Relaxed structures from a DFT study of interstitial N near the interface of SiO2 on Si3N4

They can include metastable forms and reference structures, such as a clean host or a free molecule. Learned potentials proposed many of the starting structures, and made any amorphous part.

A periodic cell (H11N82O75Si97, charge -3), relaxed in r2SCAN:
265
Lattice="11.3 0 0 0 11.3 0 0.0291 0.0511 25.4063" pbc="T T T"
O 6.318 10.167 0.119
Si 6.885 8.648 0.241
N 1.827 6.508 0.331
Si 3.234 9.757 0.302
O 10.506 10.62 0.329
O 9.031 5.938 0.356
N 10.737 7.893 0.403
Si 9.663 2.285 0.692
O 5.008 5.948 0.771
N 4.206 8.391 0.8
O 11.116 2.991 0.908
N 1.69 9.301 0.859
Si 1.172 2.043 1.066
Si 6.146 4.836 1.088
N 3.798 11.175 1.062
N 8.334 3.144 1.262
Si 3.501 3.858 1.312
Si 5.528 10.944 1.27
Si 10.036 6.658 1.417
N 6.291 1.076 1.579
O 2.592 2.557 1.637
N 5.113 3.544 1.698
N 9.282 0.91 1.82
N 6.652 7.989 1.816
Si 10.638 11.163 1.905
N 11.243 5.553 1.972
Si 1.565 6.174 1.966
Si 7.793 1.643 2.053
N 0.686 0.917 2.214
N 2.74 4.986 2.315
N 7.14 5.327 2.415
Si 5.056 8.442 2.378
Si 1.338 9.227 2.583
Si 5.537 2.184 2.711
Si 8.077 3.94 2.792
N 11.008 9.793 2.846
N 5.227 10.086 2.774
N 9.184 7.177 2.88
Si 3.773 11.056 2.885
Si 7.428 6.967 2.975
H 10.291 9.091 2.987
N 1.526 7.576 3.067
N 7.097 2.593 3.364
Si 11.023 4.668 3.439
H 3.643 6.92 3.472
N 2.402 10.225 3.497
N 4.332 1.294 3.596
N 0.909 3.457 3.705
N 9.534 3.923 3.693
N 4.44 7.502 3.674
Si 2.42 4.257 3.846
Si 0.726 1.726 3.865
H 9.745 1.896 4.215
N 10.507 1.3 4.496
Si 9.708 6.805 4.545
N 11.201 6.048 4.603
N 6.846 7.441 4.576
N 2.458 5.682 4.718
Si 1.393 6.94 4.744
N 1.998 1.16 4.872
N 3.475 3.528 4.962
Si 3.56 1.862 5.123
H 7.547 2.537 5.083
N 8.485 5.653 5.065
Si 1.923 10.735 5.146
Si 5.262 7.227 5.173
Si 9.112 4.141 5.439
N 8.165 2.838 5.837
N 0.389 10.453 5.761
Si 10.363 0.385 5.91
Si 7.829 6.925 5.933
N 9.323 7.839 5.859
Si 3.345 4.979 5.963
N 4.892 5.682 5.987
H 5.608 10.643 5.993
N 1.877 7.686 6.234
N 3.128 10.13 6.196
N 8.992 10.709 6.242
H 10.916 5.09 6.473
N 4.215 1.474 6.636
N 5.068 8.272 6.56
N 10.222 4.385 6.669
Si 3.37 8.539 6.84
Si 4.491 11.076 6.826
Si 9.326 9.162 6.926
N 2.299 5.104 7.35
N 10.826 0.904 7.439
N 6.809 0.957 7.386
Si 7.481 2.484 7.36
Si 5.824 5.244 7.402
N 7.02 6.559 7.377
N 6.085 3.551 7.513
Si 0.388 10.726 7.502
N 7.647 9.19 7.623
Si 7.839 10.98 7.566
Si 1.853 6.729 7.747
Si 6.331 8.14 7.855
N 10.765 9.317 8.001
Si 4.803 2.444 8.077
Si 10.278 3.727 8.232
N 0.585 3.118 8.315
N 3.204 7.605 8.328
N 1.664 0.159 8.365
N 8.876 2.744 8.424
N 4.331 10.552 8.459
Si 2.009 3.961 8.626
N 3.317 2.961 8.828
N 4.927 5.474 8.829
Si 0.669 1.504 8.883
N 0.554 6.893 8.892
N 8.584 11.203 9.097
Si 0.253 8.547 9.289
Si 2.777 10.67 9.371
Si 9.199 1.456 9.497
H 5.21 4.809 9.538
Si 4.327 6.923 9.459
N 5.656 8.042 9.496
N 5.253 1.835 9.616
N 10.231 4.786 9.6
Si 5.072 0.192 9.738
N 1.758 9.347 9.856
N 10.744 1.087 10.026
H 9.355 4.836 10.097
N 1.772 4.853 10.117
Si 0.266 5.674 10.166
Si 3.396 2.063 10.408
N 6.313 10.558 10.405
N 3.584 0.255 10.623
N 1.641 1.882 10.577
Si 7.849 11.22 10.61
N 8.233 1.608 10.942
N 10.904 8.675 10.888
Si 5.867 9.01 10.894
H 8.795 7.034 11.025
N 3.887 6.423 11.064
Si 2.939 4.926 11.345
Si 0.418 1.063 11.395
Si 1.165 9.253 11.446
N 3.704 3.409 11.711
Si 9.982 7.521 11.739
N 11.164 6.222 11.808
O 7.044 8.656 11.995
N 4.479 9.055 11.98
N 0.921 10.771 12.2
N 8.6 10.779 12.169
Si 3.727 7.559 12.338
Si 8.911 1.195 12.432
N 2.014 8.019 12.444
N 10.569 1.661 12.656
O 2.222 5.396 12.767
Si 1.134 6.59 12.903
O 5.642 4.67 13.001
Si 7.396 9.936 12.981
N 6.019 11.027 13.095
Si 4.495 3.495 13.23
N 9.615 8.126 13.314
Si 4.542 10.195 13.312
H 10.172 8.956 13.499
O 3.184 11.035 13.622
O 7.94 1.631 13.698
O 5.304 2.196 13.714
N 4.617 6.97 13.815
Si 1.584 10.768 13.753
Si 6.429 1.113 13.999
Si 5.99 5.915 13.956
O 7.439 6.717 13.951
Si 11.299 1.93 14.129
O 1.118 3.097 14.173
O 0.785 6.835 14.501
Si 8.405 7.933 14.5
O 0.812 0.6 14.599
O 3.552 3.761 14.616
N 7.573 9.435 14.647
O 1.28 9.453 14.66
N 4.832 9.506 14.921
O 10.229 2.285 15.28
Si 4.463 7.894 15.255
Si 2.197 3.29 15.371
O 6.191 5.149 15.396
Si 1.431 8.034 15.396
O 6.363 0.501 15.529
Si 6.272 10.155 15.615
O 2.96 7.698 15.8
O 9.102 7.75 15.964
O 2.389 1.866 16.212
O 5.524 7.384 16.411
O 1.471 4.331 16.462
Si 10.238 1.996 16.848
Si 6.282 5.988 16.759
O 10.42 5.73 16.854
O 0.757 8.209 16.869
O 8.746 1.522 17.188
Si 9.265 6.791 17.241
O 0.069 0.934 17.277
Si 1.68 0.875 17.322
O 6.181 9.924 17.255
Si 0.177 4.644 17.419
O 7.769 6.152 17.406
O 1.964 10.549 17.442
O 10.585 3.326 17.681
O 5.441 5.135 17.811
Si 1.209 9.227 18.053
O 4.691 2.765 18.376
Si 7.963 1.775 18.558
O 7.275 3.244 18.601
Si 5.842 10.744 18.605
O 6.823 0.694 18.743
O 2.261 1.537 18.698
O 9.671 7.512 18.662
O 11.11 9.706 18.736
O 4.379 0.13 18.759
Si 5.795 3.893 18.753
O 0.596 5.152 18.891
Si 3.819 1.613 19.111
O 2.094 8.38 19.164
Si 9.992 8.85 19.536
O 9.044 1.499 19.721
O 8.578 9.597 19.768
O 6.043 9.83 19.943
O 5.739 4.576 20.215
O 3.848 6.556 20.205
Si 0.739 4.986 20.487
Si 2.515 7.472 20.46
O 3.9 2.094 20.657
O 1.833 3.809 20.695
O 1.331 6.443 20.94
Si 7.386 9.842 20.854
O 10.613 8.749 21.05
Si 4.841 5.602 21.09
Si 8.979 0.993 21.252
O 10.654 4.555 21.277
Si 3.119 3.237 21.493
O 7.681 11.32 21.512
O 10.262 0.075 21.595
O 2.896 8.468 21.694
O 8.968 2.412 22.042
O 3.971 4.541 21.962
O 5.806 6.527 21.974
O 7.293 8.7 21.997
Si 10.861 9.968 22.129
O 1.143 10.273 22.336
Si 10.051 3.561 22.46
O 2.652 2.46 22.802
Si 6.824 7.402 22.879
Si 2.209 9.214 22.95
O 11.3 2.693 22.977
O 8.111 6.491 23.265
O 10.155 9.496 23.493
Si 1.412 2.95 23.69
O 9.346 4.346 23.688
O 1.457 4.634 23.736
O 1.288 8.162 23.771
O 3.691 6.565 23.98
O 3.241 9.84 24.041
Si 8.352 5.384 24.447
N 6.122 7.806 24.379
Si 2.551 5.528 24.573
H 9.573 1.843 24.726
O 1.506 1.882 24.9
O 6.931 4.8 25.006
Si 4.71 7.194 25.126
Si 9.977 9.3 25.091
O 3.369 4.257 25.16
O 8.452 8.905 25.306
Si 1.094 8.022 25.376

A periodic cell (H11N82O75Si97, charge -1), relaxed in r2SCAN:
265
Lattice="11.3 0 0 0 11.3 0 0.0291 0.0511 25.4063" pbc="T T T"
O 6.296 10.146 0.133
Si 6.867 8.627 0.238
N 1.802 6.474 0.326
Si 3.213 9.73 0.301
O 10.499 10.596 0.315
O 8.999 5.908 0.361
N 10.718 7.868 0.406
Si 9.628 2.255 0.683
O 4.992 5.922 0.779
N 4.182 8.363 0.803
O 11.083 2.952 0.917
N 1.669 9.27 0.857
Si 1.149 2.016 1.053
Si 6.125 4.801 1.082
N 3.772 11.147 1.078
N 8.301 3.106 1.28
Si 3.479 3.826 1.315
Si 5.503 10.913 1.282
Si 10.01 6.629 1.404
N 6.263 1.041 1.615
O 2.559 2.533 1.653
N 5.088 3.512 1.717
N 9.256 0.872 1.817
N 6.625 7.966 1.817
Si 10.616 11.132 1.884
N 11.214 5.521 1.975
Si 1.538 6.137 1.951
Si 7.77 1.605 2.07
N 0.669 0.888 2.212
N 2.717 4.957 2.325
N 7.113 5.29 2.421
Si 5.026 8.41 2.371
Si 1.304 9.193 2.565
Si 5.513 2.156 2.731
Si 8.044 3.904 2.798
N 10.977 9.766 2.839
N 5.196 10.05 2.793
N 9.152 7.136 2.882
H 10.26 9.055 2.939
Si 3.746 11.02 2.885
Si 7.396 6.933 2.951
N 1.494 7.543 3.059
N 7.076 2.557 3.398
Si 10.991 4.638 3.432
H 3.617 6.873 3.447
N 2.368 10.19 3.499
N 4.298 1.261 3.629
N 0.879 3.431 3.724
N 9.508 3.88 3.708
N 4.399 7.467 3.671
Si 0.704 1.698 3.837
Si 2.391 4.23 3.847
H 9.721 1.88 4.13
N 10.465 1.282 4.455
Si 9.664 6.774 4.537
N 11.163 6.025 4.613
N 6.809 7.377 4.568
N 2.429 5.657 4.725
Si 1.354 6.912 4.714
N 1.947 1.129 4.904
N 3.431 3.495 4.991
Si 3.521 1.828 5.135
H 7.502 2.516 5.146
N 8.468 5.598 5.098
Si 1.88 10.7 5.111
Si 5.229 7.18 5.153
Si 9.1 4.089 5.441
N 0.312 10.386 5.684
Si 10.262 0.304 5.789
N 9.235 7.83 5.835
N 8.141 2.8 5.894
Si 7.778 6.865 5.918
Si 3.32 4.957 5.957
N 4.876 5.636 6.008
N 1.825 7.68 6.211
N 3.085 10.111 6.2
H 5.617 10.618 6.192
N 8.871 10.716 6.242
H 10.934 5.04 6.404
N 5.029 8.241 6.543
N 4.175 1.444 6.683
N 10.246 4.342 6.652
Si 3.33 8.497 6.785
Si 9.183 9.14 6.889
Si 4.41 11.04 6.888
N 10.725 0.815 7.332
N 2.269 5.13 7.342
Si 7.514 2.505 7.449
Si 5.794 5.248 7.439
N 6.99 6.562 7.389
Si 0.286 10.582 7.4
N 6.752 1.018 7.616
N 6.11 3.552 7.65
Si 1.803 6.741 7.726
N 7.583 9.225 7.686
Si 7.8 11.009 7.662
Si 6.288 8.137 7.847
N 10.639 9.251 7.954
Si 4.862 2.37 8.086
N 1.571 0.093 8.23
Si 10.298 3.755 8.225
N 0.634 3.086 8.27
N 3.148 7.632 8.31
Si 0.518 1.425 8.46
N 8.962 2.71 8.452
N 4.207 10.539 8.542
Si 2.017 3.999 8.595
N 3.369 3.07 8.809
N 4.886 5.518 8.849
N 0.5 6.83 8.875
N 8.667 11.218 9.158
Si 0.094 8.465 9.255
Si 2.595 10.533 9.251
Si 4.286 6.984 9.441
N 5.62 8.086 9.486
Si 9.326 1.46 9.565
N 10.215 4.778 9.611
H 5.242 4.933 9.595
N 5.071 1.774 9.775
N 1.575 9.278 9.768
Si 4.841 0.132 9.889
N 11.012 1.234 9.989
N 1.738 4.788 10.145
H 9.467 4.527 10.241
Si 0.239 5.658 10.195
Si 3.577 2.452 10.41
N 6.244 10.63 10.406
Si 7.818 11.288 10.627
N 3.183 0.048 10.652
N 10.794 8.592 10.864
Si 5.875 9.032 10.892
N 2.362 1.291 10.964
N 8.337 1.66 10.961
N 3.838 6.511 11.044
H 8.714 6.906 11.136
Si 2.922 5.057 11.349
Si 0.594 0.912 11.406
Si 1.082 9.154 11.4
N 3.765 3.602 11.697
N 11.146 6.186 11.838
Si 9.912 7.451 11.782
O 7.076 8.699 11.959
N 4.498 9.079 11.984
N 0.889 10.648 12.188
N 8.602 10.806 12.151
Si 3.716 7.607 12.356
N 1.977 8.006 12.408
Si 8.998 1.192 12.451
N 10.7 1.614 12.597
O 2.215 5.418 12.783
Si 1.109 6.592 12.937
O 5.685 4.743 12.991
Si 7.418 9.955 12.989
N 6.038 11.052 13.082
Si 4.55 3.58 13.255
N 9.615 8.127 13.335
Si 4.577 10.202 13.338
H 10.215 8.93 13.502
O 5.361 2.24 13.604
O 3.197 11.021 13.559
O 7.994 1.64 13.683
Si 1.614 10.705 13.737
N 4.605 7.01 13.817
Si 6.464 1.147 13.977
Si 6.003 5.977 13.976
O 7.437 6.784 13.971
Si 0.074 1.9 14.111
O 1.17 3.085 14.158
O 0.797 6.834 14.527
Si 8.419 7.974 14.545
O 0.873 0.563 14.56
O 3.586 3.773 14.604
O 1.326 9.413 14.653
N 7.59 9.482 14.651
N 4.852 9.531 14.933
O 10.252 2.218 15.214
Si 4.475 7.919 15.283
Si 2.227 3.292 15.38
O 6.19 5.177 15.39
Si 1.447 8.02 15.443
O 6.362 0.549 15.504
Si 6.288 10.201 15.633
O 2.98 7.696 15.834
O 9.116 7.798 15.997
O 2.412 1.864 16.197
O 1.497 4.346 16.44
O 5.559 7.404 16.406
Si 10.242 1.987 16.802
O 10.456 5.764 16.831
Si 6.304 5.997 16.77
O 0.758 8.221 16.89
O 0.086 0.943 17.241
O 8.751 1.532 17.16
Si 1.694 0.88 17.325
Si 9.293 6.803 17.254
O 6.198 9.959 17.252
Si 0.192 4.655 17.397
O 7.8 6.152 17.386
O 1.97 10.554 17.445
O 10.582 3.341 17.587
O 5.461 5.144 17.813
Si 1.211 9.242 18.08
O 4.702 2.776 18.366
Si 7.981 1.784 18.547
O 7.293 3.254 18.593
Si 5.848 10.765 18.617
O 4.383 0.143 18.748
O 6.832 0.712 18.735
O 2.27 1.558 18.689
O 9.694 7.506 18.677
O 11.106 9.719 18.745
Si 5.81 3.896 18.757
O 0.593 5.12 18.882
Si 3.829 1.628 19.108
O 2.097 8.386 19.172
Si 9.996 8.851 19.549
O 9.066 1.489 19.702
O 8.574 9.58 19.773
O 6.043 9.835 19.939
O 5.739 4.574 20.218
O 3.84 6.546 20.202
Si 0.734 4.973 20.483
Si 2.51 7.463 20.463
O 3.908 2.099 20.653
O 1.829 3.8 20.698
O 1.319 6.436 20.925
Si 7.382 9.838 20.858
Si 4.833 5.594 21.09
O 10.623 8.746 21.055
Si 8.978 0.989 21.238
O 10.649 4.547 21.274
Si 3.117 3.23 21.494
O 7.679 11.32 21.499
O 10.256 0.07 21.6
O 2.887 8.455 21.7
O 8.953 2.411 22.021
O 3.965 4.534 21.968
O 5.79 6.525 21.976
O 7.279 8.7 22.006
Si 10.853 9.965 22.134
Si 10.038 3.552 22.449
O 1.132 10.27 22.359
O 2.644 2.44 22.796
Si 6.81 7.395 22.875
O 11.278 2.673 22.976
Si 2.197 9.201 22.951
O 8.092 6.479 23.27
O 10.132 9.474 23.488
Si 1.397 2.925 23.672
O 9.332 4.327 23.688
O 1.445 4.608 23.732
O 1.275 8.141 23.768
O 3.677 6.539 23.985
O 3.229 9.819 24.049
Si 8.33 5.361 24.437
N 6.107 7.786 24.384
Si 2.538 5.497 24.564
H 9.531 1.82 24.717
O 1.491 1.864 24.894
O 6.914 4.766 25.009
Si 4.697 7.166 25.125
Si 9.959 9.276 25.081
O 3.353 4.23 25.168
O 8.438 8.889 25.331
Si 1.074 7.99 25.365

A periodic cell (H11N82O75Si97, net moment 1 μB), relaxed in r2SCAN:
265
Lattice="11.3 0 0 0 11.3 0 0.0291 0.0511 25.4063" pbc="T T T"
O 6.321 10.14 0.116
Si 6.887 8.618 0.224
N 1.818 6.474 0.322
Si 3.231 9.733 0.287
O 10.517 10.586 0.318
O 9.008 5.909 0.352
N 10.738 7.864 0.409
Si 9.654 2.246 0.675
O 5.006 5.922 0.778
N 4.203 8.366 0.794
O 11.104 2.946 0.922
N 1.69 9.27 0.855
Si 1.173 2.012 1.043
Si 6.14 4.8 1.068
N 3.798 11.147 1.067
N 8.32 3.092 1.264
Si 3.497 3.828 1.303
Si 5.531 10.911 1.262
Si 10.031 6.614 1.389
N 6.287 1.038 1.598
O 2.58 2.534 1.648
N 5.106 3.512 1.707
N 9.287 0.869 1.83
N 6.65 7.961 1.809
Si 1.55 6.133 1.943
Si 10.643 11.123 1.88
N 11.23 5.504 1.97
Si 7.795 1.594 2.06
N 0.697 0.882 2.207
N 2.741 4.964 2.318
N 7.134 5.279 2.41
Si 5.052 8.411 2.353
Si 1.329 9.189 2.557
Si 5.54 2.158 2.708
Si 8.064 3.89 2.777
N 11.007 9.766 2.849
N 5.229 10.051 2.78
Si 7.422 6.92 2.929
N 9.178 7.104 2.88
H 10.294 9.049 2.942
Si 3.781 11.019 2.866
N 1.504 7.54 3.057
N 7.097 2.55 3.393
Si 11.011 4.605 3.42
H 3.656 6.862 3.429
N 2.41 10.179 3.488
N 4.331 1.265 3.618
N 0.913 3.422 3.719
N 9.526 3.83 3.698
N 4.431 7.464 3.657
Si 0.738 1.694 3.822
Si 2.414 4.243 3.835
H 9.732 1.76 4.076
N 10.515 1.27 4.475
Si 9.698 6.71 4.516
N 11.199 5.984 4.612
N 6.855 7.343 4.561
N 2.449 5.667 4.722
Si 1.373 6.915 4.709
N 1.989 1.132 4.892
N 3.458 3.521 4.98
Si 3.55 1.86 5.095
N 8.502 5.531 5.104
Si 5.265 7.178 5.129
Si 1.933 10.703 5.081
H 7.433 2.467 5.192
Si 9.088 3.99 5.423
N 0.391 10.375 5.691
Si 10.373 0.29 5.811
N 9.3 7.769 5.825
N 8.093 2.711 5.941
Si 7.827 6.812 5.897
Si 3.323 4.979 5.96
N 4.883 5.65 6.026
N 1.876 7.69 6.205
N 3.112 10.132 6.212
H 10.963 4.896 6.32
H 5.585 10.705 6.323
N 8.991 10.682 6.269
N 5.089 8.262 6.504
N 10.269 4.212 6.6
N 4.197 1.54 6.677
Si 3.383 8.514 6.778
Si 9.351 9.072 6.878
Si 4.322 11.128 6.928
N 10.858 0.818 7.339
N 2.288 5.162 7.373
Si 5.811 5.257 7.439
N 7.036 6.524 7.364
Si 0.462 10.598 7.411
Si 7.511 2.483 7.53
N 6.096 3.534 7.655
Si 1.838 6.792 7.743
N 7.734 9.15 7.702
Si 8.034 10.885 7.723
Si 6.371 8.113 7.765
N 6.855 0.869 7.876
N 10.808 9.259 7.952
Si 4.692 2.551 8.087
Si 10.317 3.734 8.204
N 1.719 0.113 8.273
N 0.648 3.105 8.294
N 3.185 7.689 8.32
Si 0.64 1.433 8.472
N 8.979 2.674 8.485
Si 1.986 4.056 8.641
N 4.304 10.818 8.635
N 3.298 3.091 8.902
N 4.909 5.523 8.866
N 0.594 6.937 8.957
Si 5.714 0.393 9.168
N 8.952 11.138 9.162
N 5.683 8.077 9.347
Si 0.245 8.587 9.331
Si 4.315 7.012 9.442
N 10.239 4.825 9.532
Si 9.461 1.438 9.585
H 5.279 4.955 9.621
Si 2.745 10.847 9.586
N 5.122 1.846 9.705
N 11.131 1.258 10.013
N 1.688 9.486 9.952
H 9.388 4.761 10.072
N 1.72 4.838 10.171
Si 0.231 5.715 10.194
N 6.552 10.653 10.177
Si 3.588 2.285 10.436
Si 5.791 9.214 10.572
Si 8.098 11.137 10.633
N 2.441 0.995 10.738
N 10.853 8.667 10.911
N 8.468 1.521 10.97
H 8.713 7.071 11.021
N 4.181 9.78 11.043
N 3.865 6.562 11.079
Si 0.679 0.846 11.418
Si 2.929 5.036 11.359
Si 1.114 9.176 11.535
N 3.686 3.492 11.718
N 11.067 6.184 11.837
Si 9.908 7.514 11.761
O 6.603 8.77 11.938
N 8.515 10.678 12.242
N 3.982 9.317 12.325
N 0.964 10.66 12.345
N 1.893 7.908 12.433
Si 9.015 1.088 12.507
Si 3.628 7.593 12.461
N 10.707 1.51 12.64
O 2.189 5.385 12.787
O 5.524 4.805 12.97
Si 1.036 6.526 12.96
Si 7.147 9.951 12.969
N 5.861 11.13 13.104
Si 4.481 3.573 13.292
N 9.557 8.162 13.311
H 10.022 9.061 13.408
Si 4.367 10.434 13.619
O 7.988 1.579 13.69
O 5.413 2.339 13.711
O 3.089 0.098 13.872
O 7.396 6.781 13.866
N 4.584 7.095 13.857
Si 1.572 10.768 13.932
Si 6.443 1.168 14.022
Si 5.95 6.009 13.955
O 1.174 2.932 14.142
Si 11.293 1.834 14.185
Si 8.339 7.979 14.498
O 3.518 3.764 14.632
O 0.763 6.803 14.556
N 7.415 9.435 14.61
O 1.536 9.359 14.683
O 0.624 0.448 14.771
N 4.715 9.612 15.095
O 10.191 2.292 15.254
Si 2.169 3.244 15.398
O 6.167 5.215 15.36
Si 4.427 7.948 15.358
O 6.352 0.537 15.534
Si 1.452 7.962 15.485
Si 6.242 10.197 15.709
O 2.964 7.576 15.918
O 9.017 7.806 15.958
O 2.368 1.841 16.234
O 1.382 4.298 16.408
O 5.57 7.438 16.413
Si 10.165 2.037 16.848
O 10.435 5.824 16.816
Si 6.282 6.004 16.762
O 0.714 8.245 16.886
O 8.688 1.518 17.178
Si 9.244 6.833 17.233
O 0.03 1.042 17.336
O 6.22 9.964 17.32
Si 1.634 0.905 17.386
Si 0.114 4.673 17.397
O 7.773 6.139 17.381
O 1.899 10.581 17.461
O 10.429 3.418 17.615
O 5.418 5.14 17.773
Si 1.161 9.26 18.091
O 4.667 2.777 18.346
Si 7.936 1.796 18.573
O 7.255 3.268 18.583
O 9.633 7.546 18.65
O 2.242 1.569 18.737
Si 5.77 3.904 18.737
O 11.055 9.74 18.741
Si 5.82 10.775 18.675
O 4.346 0.141 18.755
O 6.78 0.738 18.797
O 0.575 5.121 18.868
Si 3.812 1.635 19.119
O 2.058 8.403 19.168
Si 9.947 8.873 19.547
O 9.033 1.508 19.717
O 8.532 9.609 19.78
O 6.004 9.854 20
O 5.707 4.597 20.189
O 3.824 6.567 20.184
Si 0.728 4.977 20.473
Si 2.49 7.475 20.453
O 3.928 2.123 20.655
O 1.834 3.814 20.686
O 1.303 6.444 20.911
Si 7.363 9.856 20.891
O 10.59 8.753 21.045
Si 4.817 5.619 21.075
Si 8.965 0.999 21.252
O 10.649 4.545 21.27
Si 3.123 3.25 21.488
O 7.667 11.335 21.533
O 10.245 0.075 21.596
O 2.88 8.462 21.689
O 8.953 2.417 22.039
O 3.958 4.562 21.965
O 5.787 6.543 21.955
O 7.292 8.706 22.026
Si 10.843 9.969 22.124
O 1.124 10.269 22.345
Si 10.048 3.552 22.448
O 2.656 2.453 22.788
Si 6.816 7.389 22.865
Si 2.195 9.21 22.94
O 11.288 2.669 22.969
O 8.095 6.463 23.252
O 10.14 9.473 23.486
Si 1.405 2.925 23.664
O 9.358 4.326 23.698
O 1.449 4.608 23.735
O 1.283 8.145 23.766
O 3.687 6.542 23.98
O 3.232 9.826 24.038
Si 8.342 5.356 24.425
N 6.123 7.774 24.381
Si 2.549 5.497 24.554
H 9.566 1.795 24.716
O 1.507 1.862 24.886
O 6.927 4.76 25.001
Si 4.71 7.162 25.117
Si 9.976 9.268 25.075
O 3.369 4.233 25.16
O 8.459 8.876 25.331
Si 1.092 7.99 25.36
